hydroxylated monoclinic HfO2 (-111) facet with 2.3 terminal OH and 2.3 μ-OH groups per nm², surface Hf atom (bonded to 7 O; 1.8 Å below the adsorbate-free surface's top heavy atom) beside reacted HBr (split into Br (on Hf) and H (on O)), coverage 0.76 per nm² by r2SCAN ΔSCF on r2SCAN+rVV10 geometries (remark: its lab check passed, but had no case like this; other products may be lower; less sure for a transition metal in a compound) → XPS chemical shift of Hf 4f7/2 from the substrate component 0.16 eV, initial-state component of the Hf 4f7/2 binding energy shift with respect to the substrate line 0.06 eV, core-hole screening contribution to the Hf 4f7/2 BE shift relative to the substrate signal 0.10 eV